Simulation summary

According to PBEsol on r2SCAN+rVV10 geometries, a freestanding ZrO$_2$ membrane with (011) faces and 8 cation layers, derived from the monoclinic P21/c polymorph (O → NH substitution, 1 per 38 Å² on each side) (remark: not checked against measurements) has a surface energy (mean of both faces, relative to the crystal and free NH3 and H2O at 0 K) of 1.92 J/m2, an energy relative to the bulk monoclinic (P21/c) phase and free NH3 and H2O at 0 K of 567.1 meV per cation and an energy change from the bare film (per O replaced by NH, taking up NH3 and giving off H2O, negative if favorable) of 1.009 eV.